DFT results

At the optB86b-vdW level, TaC [F-43m] shows a density of states within about 0.2 eV of the Fermi level of 0.360 states/eV per atom, a mean Fermi velocity of 6.942 10⁵ m/s, a shear modulus (Hill average) of 79.90 GPa, a Young's modulus (Hill average) of 214.9 GPa, an elastic constant C11 of 328.9 GPa and an elastic constant C12 of 181.9 GPa. As measured, TaC (B1, Fm-3m) has a shear modulus of 220 GPa (300 K). As measured, TaC (Fm-3m) has a Young's modulus of 560 GPa.

At the PBE+D3(BJ) level, monoclinic TaZrSe4 [P2/m] shows a density of states within about 0.2 eV of the Fermi level of 0.370 states/eV per atom.